First-principles data

* tetragonal (P42/nmc) ZrO<sub>2</sub> with Ce on 6.25% of the cation sites, the dopants occupying adjacent cation planes in turn, normal to the b axis of the polar phase, stress-free, Zr30Ce2O64 cell: r²SCAN+rVV10 volume per cation site 33.98 Å3
* Sr-Ti co-doped h-BN-like GaN (8.33% Sr, 8.33% Ti of cation sites), constrained to be planar, stress-free, one quasi-random Ga40Sr4Ti4N48 cell: r²SCAN+rVV10 volume per cation site 23.42 Å3, lattice constant ratio (c/a) 1.377
* Y,Ga-codoped polar orthorhombic (Pca2_1) Hf<sub>0.5</sub>Zr<sub>0.5</sub>O<sub>2</sub> with Y on 6.25% and Ga on 6.25% of the cation sites and compensating vacancies on 3.12% of the O sites, stress-free, one quasi-random Hf14Zr14Y2Ga2O62 cell, uniform polarization reversal with the polar and spacer layers swapping roles: r²SCAN+rVV10 volume per cation site (TS) 33.96 Å3, calculated electronic band gap (at the transition state) 4.2 eV
* wurtzite AlN with B on 8.33% of the cation sites, with the dopants filling adjacent basal planes in turn, stress-free, Al44B4N48 cell: r²SCAN+rVV10 volume per cation site 20.03 Å3, lattice constant ratio (c/a) 1.596, mean internal coordinate u 0.3803
* Gd,Ga-codoped polar orthorhombic (Pca2_1) Hf<sub>0.5</sub>Zr<sub>0.5</sub>O<sub>2</sub> with Gd on 6.25% and Ga on 6.25% of the cation sites and compensating vacancies on 3.12% of the O sites, stress-free, one quasi-random Hf14Zr14Gd2Ga2O62 cell, lowest unconstrained path found for polarization reversal in 32 formula units: r²SCAN+rVV10 (remark: 4f levels left out) volume per cation site (TS) 33.57 Å3, calculated electronic band gap (at the transition state) 3.9 eV
* t-phase Hf<sub>0.5</sub>Zr<sub>0.5</sub>O<sub>2</sub> (P42/nmc) with 6.25% Ga (cation-site basis) and 1.56% compensating O vacancies (O-site basis), clamped to the polar phase's (001) plane at -1% biaxial strain, in its own lowest orientation, one quasi-random Hf15Zr15Ga2O63 cell: r²SCAN+rVV10 volume per cation site 32.78 Å3, (σ<sub>xx</sub> + σ<sub>yy</sub>)/2 with z along the plane normal, tensile positive -3.3 GPa
* Zn-Hf co-doped h-BN-like GaN (12.5% Zn, 12.5% Hf of cation sites), constrained to be planar, stress-free, one quasi-random Ga36Zn6Hf6N48 cell: r²SCAN+rVV10 volume per cation site 23.06 Å3, lattice constant ratio (c/a) 1.398
* tetragonal (P42/nmc) ZrO2 with Ge on 6.25% of the cation sites, clamped to the polar phase's (001) plane at +3% biaxial strain, in its own lowest orientation, one quasi-random Zr30Ge2O64 cell: r²SCAN+rVV10 (remark: the tetragonal cell is distorted, and is tetragonal only on average) volume per cation site 35.51 Å3, (σ<sub>xx</sub> + σ<sub>yy</sub>)/2 with z along the plane normal, tensile positive 4.2 GPa